Computed values

Formula & Space group & Functional & Result \\
\hline
La3ZnAl3Si2 & P-62m & PET-OMat-S (machine-learned potential) & G_H 34.49 GPa; E_VRH 88.42 GPa; elastic stiffness constant C11 94.07 GPa; elastic stiffness constant C12 43.08 GPa; elastic stiffness constant C13 56.82 GPa; elastic stiffness constant C33 114.5 GPa \\
orthorhombic TaMo2Mn & Immm, no. 71 & MACE-MPA-0 (machine-learned potential) & G_H 86.46 GPa; E_VRH 232.9 GPa; Poisson's ratio (Voigt–Reuss–Hill average) 0.347; aggregate compressional wave velocity V_P 5.634 km s⁻¹; polycrystalline transverse sound velocity 2.728 km s⁻¹; Θ_D (elastic) 367.8 K \\
trigonal RbTlHfF6 & P312, no. 149 & PET-MAD-S 1.6 (machine-learned potential) & G_H 7.11 GPa; E_VRH 18.97 GPa; elastic stiffness constant C11 45.41 GPa; elastic stiffness constant C12 32.46 GPa; elastic stiffness constant C13 11.91 GPa; elastic stiffness constant C33 14.11 GPa \\
tetragonal ordered NaBr0.75I0.25 & I-42m, no. 121 & PET-OMat-S (machine-learned potential) & G_H 2.49 GPa; E_VRH 7.03 GPa; elastic stiffness constant C11 15.35 GPa; elastic stiffness constant C12 13.13 GPa; elastic stiffness constant C13 11.64 GPa; elastic stiffness constant C33 13.86 GPa \\